Calculated properties

crystal; system; method; remark; per-atom atomization energy of the supported cluster, to free atoms and the bare surface [eV]
6-atom Pd nanocluster on the CH₃-capped Si(111) surface, one CH₃ per top Si atom; lowest form found, unreacted with the surface; HSE06+D3(BJ)//r2SCAN+rVV10; "the same calculation in r2SCAN+rVV10 missed its lab check; may include a change of the surface itself; an atom lies within the surface; rests on an intact structure that is metastable against reacting with the surface"; 1.96